Simulation summary

the reaction CH3OH* + Cl* → CH3O* + HCl* on Ir(111) precovered with 7.8 Cl per nm², 1.03 nm² cell; RPBE//rev-vdW-DF2 (remark: the barrier may be too high, as the path starts above the reactants' lowest state; the layer rearranges into a higher form than its reference, and a lower one may exist; the search may have missed a lower arrangement of the layer; it binds differently on the clean surface); ΔEa,app (covered − clean), with gas-phase reference states 1.19 eV
reaction Rh(cod)(Cp)* + O* → Rh(cyclo[CH2CH2CHCHCH2CHCHCH])(Cp)* + OH* on Rh(111) precovered with 7.6 O per nm², 1.57 nm² cell, cod: 1,5-cyclooctadiene; rev-vdW-DF2 (remark: this method missed its lab check on clean surfaces' barriers; the layer rearranges into a higher form than its reference, and a lower one may exist; the search may have missed a lower arrangement of the layer; the clean surface's cell may differ in width; it binds differently on the clean surface); ΔEa,app (covered − clean), with gas-phase reference states 0.55 eV
reaction CpH* → (Cp)* + H* on Al/Ni-terminated NiAl(110) precovered with 6.4 Al(CH3) per nm², in-plane cell area 0.94 nm²; RPBE//rev-vdW-DF2 (remark: the layer rearranges into a higher form than its reference, and a lower one may exist; it binds differently on the clean surface); ΔEa,app (covered − clean), with gas-phase reference states 3.22 eV
reaction Mo(PhEt)2* + O* → Mo(PhEt)* + cyclo[C(CH2CH3)(O)CHCHCHCHCH]* on Mo(110) precovered with 4.6 O per nm², 1.75 nm² cell, PhEt: ethylbenzene; optB88-vdW//rev-vdW-DF2 (remark: the same calculation in rev-vdW-DF2 missed its lab check on clean surfaces' barriers; the clean surface's value is doubtful; only an estimate, as no saddle converged; the clean surface's cell may differ in width; it binds differently on the clean surface); ΔEa,app (covered − clean), with gas-phase reference states 0.21 eV
the reaction Ru(PhEt)(chd)* + O* → Ru(cyclo[CH2CHCHCHCHCH])(PhEt)* + OH* on Ru(0001) precovered with 7.5 O per nm², 1.59 nm² cell, PhEt: ethylbenzene, chd: 1,3-cyclohexadiene; rev-vdW-DF2 (remark: this method missed its lab check on clean surfaces' barriers; the clean surface's cell may differ in width); ΔEa,app (covered − clean), with gas-phase reference states 0.14 eV
reaction SiCl2SiCl3* → SiCl3* + SiCl2* on Si-terminated tetragonal MoSi2(112) precovered with 7.3 N per nm², in-plane cell area 1.24 nm²; rev-vdW-DF2 (remark: this method missed its lab check on clean surfaces' barriers; the layer has a lower arrangement that the search missed; the surface itself rearranges; may include a further rebuilding of the surface; a lower path, on which other bonds change too, may exist; the clean surface's value is doubtful); ΔEa,app (covered − clean), with gas-phase reference states 1.13 eV
reaction SiH2Cl2* → SiHCl2* + H* on Ni/Si-terminated NiSi(111) precovered with 1.9 acac per nm², 1.54 nm² cell, acac: acetylacetonate; RPBE//rev-vdW-DF2 (remark: it binds differently on the clean surface; the clean surface's cell may differ in width); ΔEa,app (covered − clean), with gas-phase reference states 0.10 eV
reaction Al(CH3)2Cl* → Al(CH3)2* + Cl* on Al-terminated θ-CuAl2(001) precovered with 6.8 CH3 per nm², in-plane cell area 1.46 nm²; r2SCAN+rVV10//rev-vdW-DF2 (remark: the same calculation in rev-vdW-DF2 missed its lab check on clean surfaces' barriers; the surface itself rearranges; the layer rearranges into a higher form than its reference, and a lower one may exist; the saddle is mainly another motion than the bond's breaking; it binds differently on the clean surface); ΔEa,app (covered − clean), with gas-phase reference states 1.06 eV